When MgOF (C2/m, no. 12) is calculated with PBEsol, the frequency of the lowest Γ-point optical mode (negative values denote imaginary frequencies) is 193.3 1/cm.
We ran MACE-MPA-0+D3(BJ) (machine-learned potential) on Zn3PbHgS3Te2 (Cm, no. 8) (at the lattice parameters of CdHgZn3S3Te2) and found that its frequency of the lowest Γ-point optical mode (negative values denote imaginary frequencies) is 18.98 1/cm.
We ran PBEsol on CuTi2ZrO (I4/mcm, no. 140) and found that its frequency of the lowest Γ-point optical mode (negative values denote imaginary frequencies) is 60.03 1/cm, its ab-plane electron-phonon resistivity at 300 K is 77.83 μΩ·cm, its 300 K lattice-scattering resistivity along c is 55.56 μΩ·cm, its electron-phonon coupling parameter is 0.458 and its conduction-electron mean free path at 300 K is 2.427 nm.
When ordered Si0.5Ge0.125Sn0.375 (Cm, no. 8) is calculated with PBEsol, the frequency of the lowest Γ-point optical mode (negative values denote imaginary frequencies) is 50.27 1/cm.
When GaAg2Sr (R-3m, no. 166) (+0.8% [1-100] uniaxial strain) is calculated with HSE06, the frequency of the lowest Γ-point optical mode (negative values denote imaginary frequencies) is 43.82 1/cm.
When AlRbPH (P63mc, no. 186) (ε_biax = +1.5% in the (0001) plane) is calculated with r2SCAN, the frequency of the lowest Γ-point optical mode (negative values denote imaginary frequencies) is 63.03 1/cm.
When BiRbCl3F (Cm, no. 8) is calculated with PBEsol, the frequency of the lowest Γ-point optical mode (negative values denote imaginary frequencies) is 33.83 1/cm, the average electronic part of the relative permittivity is 3.307 and the n∞ (orientational average) is 1.819.
When ordered Mo0.5W0.5O2 (P-421m, no. 113) is calculated with PBEsol, the frequency of the lowest Γ-point optical mode (negative values denote imaginary frequencies) is 124.3 1/cm.